Simulation summary

elpasolite Rb2NaYF6 / TASK / computed excess of the least direct gap over the band gap in TASK 0.00 eV
BaCdO2 in P63/mmc, no. 194 / TASK / computed excess of the least direct gap over the band gap in TASK 0.48 eV
Li4HgS3 in P4/mmm, no. 123 / TASK / computed excess of the least direct gap over the band gap in TASK 0.29 eV
RaSrHfO4 in C2/m / TASK / computed excess of the least direct gap over the band gap in TASK 0.00 eV
AgBO2 in I-42d, no. 122 / TASK / computed excess of the least direct gap over the band gap in TASK 0.40 eV
Li3BeF5 in P-421m, no. 113 / TASK / computed excess of the least direct gap over the band gap in TASK 0.02 eV
CsNaThF6 in P-3, no. 147 / TASK / computed excess of the least direct gap over the band gap in TASK 0.05 eV
CsNa3Th2F12 in R3 / TASK / computed excess of the least direct gap over the band gap in TASK 0.08 eV
Pt3BrCl5 in Cm, no. 8 / TASK / computed excess of the least direct gap over the band gap in TASK 0.26 eV
Li3AgO2 in Ibam / TASK / computed excess of the least direct gap over the band gap in TASK 0.35 eV
spodumene (LiAlSi2O6) / TASK / computed excess of the least direct gap over the band gap in TASK 0.08 eV
Li2CaSiO4 in I-42m, no. 121 / TASK / computed excess of the least direct gap over the band gap in TASK 0.08 eV
Li3TaS4 in P-43m, no. 215 / TASK / computed excess of the least direct gap over the band gap in TASK 0.25 eV
LiRhSiO4 in Imma, no. 74 / TASK / computed excess of the least direct gap over the band gap in TASK 0.00 eV
LiBrF4 in P42/m / TASK / computed excess of the least direct gap over the band gap in TASK 0.11 eV
Rb2Ag2SiTe4 in Ibam, no. 72 / TASK / computed excess of the least direct gap over the band gap in TASK 0.02 eV
Rb3Sb7 in P63mc, no. 186 / TASK / computed excess of the least direct gap over the band gap in TASK 0.00 eV
BaLa2ZnO5 in I4/mcm, no. 140 / TASK / computed excess of the least direct gap over the band gap in TASK 0.30 eV
MnTaAsO2 in Cmcm, no. 63 / TASK / computed excess of the least direct gap over the band gap in TASK 0.00 eV
α-LiAlO2 in R-3m / TASK / computed excess of the least direct gap over the band gap in TASK 0.12 eV
Na2CdCl4 in Pbam / TASK / computed excess of the least direct gap over the band gap in TASK 0.02 eV
Li5InS4 in I222, no. 23 / TASK / computed excess of the least direct gap over the band gap in TASK 0.00 eV
Ca2YAlO5 in Ima2, no. 46 / TASK / computed excess of the least direct gap over the band gap in TASK 0.00 eV
elpasolite Rb2KGaF6 in Fm-3m, no. 225 / TASK / computed excess of the least direct gap over the band gap in TASK 0.00 eV
LiScF4 in I41/a, no. 88 / TASK / computed excess of the least direct gap over the band gap in TASK 0.04 eV
CsAg5Te3 in P42/mnm, no. 136 / TASK / computed excess of the least direct gap over the band gap in TASK 0.00 eV
wurtzite BN / TASK / computed excess of the least direct gap over the band gap in TASK 3.46 eV
Na2SnCl4 in Imma, no. 74 / TASK / computed excess of the least direct gap over the band gap in TASK 0.17 eV
MgCN2 in Pnnm, no. 58 / TASK / computed excess of the least direct gap over the band gap in TASK 0.53 eV
wurtsalt ZnZrN2 / TASK / computed excess of the least direct gap over the band gap in TASK 0.65 eV
Na2ThF6 in P-3, no. 147 / TASK / computed excess of the least direct gap over the band gap in TASK 0.00 eV
Li2B2S5 in Fmm2, no. 42 / TASK / computed excess of the least direct gap over the band gap in TASK 0.25 eV